With r²SCAN-D4//ωB97X-D3(BJ), we obtain for the gas-phase dissociative ionization e⁻ + GaF(NH2) → GaF⁺ + NH2 + 2 e⁻ (remark: not checked against measurements) a thermochemical threshold energy at 0 K of 11.74 eV.
With PBE0-D3(BJ)//ωB97X-D3(BJ), we obtain for the electron-induced dipolar dissociation of gaseous HfCl(OH)2 into HfCl(OH)⁺ and OH⁻ (remark: not checked against measurements) a thermochemical threshold energy at 0 K of 10.89 eV.
With B2GP-PLYP-D3(BJ)//ωB97X-D3(BJ), we obtain for the gas-phase dissociative ionization e⁻ + BMe2(StBu) → BMe2 + StBu⁺ (rearranged) + 2 e⁻ (remark: not checked against measurements) a thermochemical threshold energy at 0 K of 10.80 eV.
Calculations on the gas-phase ion-pair formation e⁻ + TeMe(vinyl) → TeMe⁻ + C2H3⁺ + e⁻ with ωB97M-V//ωB97X-D3(BJ) (remark: not checked against measurements) yield a thermochemical threshold energy at 0 K of 9.42 eV.
Calculations on the gas-phase dissociative electron attachment e⁻ + NbO(OH)3 → NbO(OH)2 + OH⁻ with ωB97M-V//ωB97X-D3(BJ) (remark: not checked against measurements) yield a thermochemical threshold energy at 0 K of 3.36 eV.
Calculations on the gas-phase dissociative electron attachment e⁻ + PtMe → Pt⁻ + CH3 with PBE0-D3(BJ)//ωB97X-D3(BJ) (remark: not checked against measurements) yield a thermochemical threshold energy at 0 K of 1.07 eV.
Calculations on the fragmentation of an isolated Si2Cl6 molecule into SiCl3⁻ and SiCl3 upon electron attachment with r²SCAN-D4//ωB97X-D3(BJ) (remark: not checked against measurements) yield a thermochemical threshold energy at 0 K of 0.31 eV.
Calculations on the gas-phase dissociative ionization e⁻ + AlH2(vinyl) → AlH2⁺ + C2H3 + 2 e⁻ with r²SCAN-D4//ωB97X-D3(BJ) (remark: not checked against measurements) yield a thermochemical threshold energy at 0 K of 10.87 eV.
Calculations on the gas-phase dissociative ionization e⁻ + CuCl(vtms) → Cu(vtms)⁺ (rearranged) + Cl + 2 e⁻ (vtms: vinyltrimethylsilane) with ωB97M-V//ωB97X-D3(BJ) (remark: not checked against measurements) yield a thermochemical threshold energy at 0 K of 10.49 eV.
With B2GP-PLYP-D3(BJ)//ωB97X-D3(BJ), we obtain for electron-impact dissociative attachment of NiBr(NH2) gas forming Ni(NH2) and Br⁻ (remark: not checked against measurements; spin-contaminated; an electronic state is unsure) a thermochemical threshold energy at 0 K of 0.86 eV.
With PBE0-D3(BJ)//ωB97X-D3(BJ), we obtain for ion-pair production in the gas phase (e + HfH2 → HfH⁺ + H⁻ + e) (remark: not checked against measurements) a thermochemical threshold energy at 0 K of 9.08 eV.
Calculations on electron-impact dissociative attachment of CHFI2 gas forming CHI2 and F⁻ with B2GP-PLYP-D3(BJ)//ωB97X-D3(BJ) (remark: not checked against measurements) yield a thermochemical threshold energy at 0 K of 1.00 eV.